DFT results

r2SCAN gives CsCl-type MgPd (space group Pm-3m) a net magnetic moment μ of 0.00 μB/atom.
r2SCAN predicts that tetragonal Ca2LaN (space group P4/nmm) has a highest magnetic moment on any atom of 0.08 μB, a spontaneous magnetization of 0.05 T and a magnitude of the spin polarisation P at the Fermi energy of 2 %.
Meep, on r²SCAN gives LaSc4Te6 (space group Cmcm) a dense-line contrast of the mask of 95.1 % and a mask ΔBF between two pitches of 6.9 nm.
PBEsol gives hexagonal Hf2NZn (space group P63/mmc) an electron-phonon resistivity at 300 K of 38.3 μΩ·cm.
an optimally tuned hybrid (PBE-based) predicts that orthorhombic CuS3ScSn (space group Cmc21) has an optimally tuned short-range exact-exchange fraction of 26.9 % and a spatial spread of the Wannier orbital on which the hybrid functional is tuned of 2.31 Å².
HSE06 gives Zn3WN4 (space group Pmn21) a HSE06 hole complexity factor of 0.9, a smallest principal hole effective mass (HSE06) of 1.12 m₀, a maximum effective mass of holes over all directions with the HSE06 hybrid functional of 1.59 m₀, a min[E_VB1(k) − E_VB2(k)] for the top two valence bands near the VBM (HSE06) of 0.44 eV, an assured hole Fermi surface complexity factor (HSE06) of 0.9 and an assured hole density-of-states effective mass (HSE06) of 1.27 m₀.
HSE06 predicts that orthorhombic silicon monoselenide (space group Cmc21) has a calculated lowest direct bandgap of 1.06 eV.
r2SCAN gives delafossite copper scandium oxide (space group R-3m) an ε_∞ (r2SCAN) of 5.51.
r²SCAN+rVV10 gives tetragonal Be2CuNi3 (space group P4/mmm) a volume of 9.3 Å³ per atom.
Eliashberg theory (on r²SCAN's linear response, with PBEsol's spin-orbit correction) predicts that antiperovskite CSnY3 has a γ (r2SCAN, with SOC correction if any) of 6.62 mJ/(mol K²), an anisotropic Migdal–Eliashberg critical temperature T_c (r²SCAN, SOC-corrected where applicable) of 0.0 K, a λ_ep of 0.27, an isotropic Eliashberg T_c of 0.0 K, a λ × mean-squared phonon energy from r2SCAN (SOC correction included, if any) of 180 meV² and a r2SCAN logarithmically averaged phonon energy ħω_log, with the spin-orbit coupling correction if any of 18.3 meV.
r²SCAN+rVV10 predicts that Tl2CdSnS4 (space group I-42m) has a shear modulus μ of 15 GPa and a Young modulus of 39 GPa.
r²SCANh, of the electrons alone, at long wavelengths predicts that triclinic MoO24Sb14 (space group P1) has an optical birefringence of 0.056 and an index of refraction of 1.967.
r²SCAN's bands fitted to HSE06's (with spin-orbit coupling) predicts that cubic ordered Mg0.25Hg0.75S (space group P-43m) has an E_CBM − E_VBM of the bands used (HSE06+SOC) of 1.36 eV.
r²SCAN+U+rVV10, without spin-orbit coupling, averaged at 300 K, over all directions gives K2TiF6 (space group P-3m1) a ⟨m_h*⟩ of 9.74 m₀.
Boltzmann equation in r²SCAN+rVV10 gives tetragonal CdMg2S5Zn2 (space group I-4m2) a fractional contribution of intermode tunnelling to κ_ph at room temperature from the phonon Boltzmann equation in r2SCAN of 1.86 %, a lattice thermal conductivity anisotropy ratio κ_max/κ_min at room temperature (BTE, r2SCAN) of 1.72, a r2SCAN BTE phonon thermal conductivity κ_ph in the direction of poorest heat conduction at room temperature of 6.20 W m⁻¹ K⁻¹, an average phonon broadening relative to mode frequency at room temperature from the BTE with the r2SCAN functional of 1.41 % and an average lattice thermal conductivity at room temperature (r2SCAN+rVV10) of 9.2 W m⁻¹ K⁻¹.
r2SCAN predicts that the (111) surface plane of tetragonal GdLa2Si2 (space group P4/mbm) has a work function of 3.47 eV.